Simulation summary

Within r2SCAN, Ti3GeC (Cmcm) is found to have a permittivity at 633 nm (ε1) of 4.3 and a permittivity at 633 nm (ε2) of 17.

Within r²SCAN shifted to the HSE06 gap, Ba<sub>3</sub>Sr<sub>4</sub>O<sub>7</sub> (Immm) is found to have a refractive index at long wavelengths of 1.87, an electronic permittivity of 3.51, a refractive index at 589 nm of 1.91, a birefringence at long wavelengths of 0.004, a birefringence at 589 nm of 0.005 and a Abbe number of 32.

La<sub>4</sub>In<sub>5</sub>S<sub>13</sub> (Pbam) was studied in HSE06, where its theoretical band gap equals 0.0 eV.

Within r²SCAN+rVV10, CsHgBr<sub>3</sub> (Pm-3m) is found to have a field gradient Vzz (Cs) of 0.00 ×10²¹ V/m², a field gradient Vzz (Hg) of 0.00 ×10²¹ V/m², a field gradient Vzz (Br) of 37.4 ×10²¹ V/m², a field gradient's asymmetry (Br) of 0.00, a quadrupole coupling size (Br) of 279 MHz and a highest NQR line (Br) of 140 MHz.